Simulation summary

rhombohedral WCo in R$\bar{3}$m by EAM (force field) => atomic volume 14.4 Å³ per atom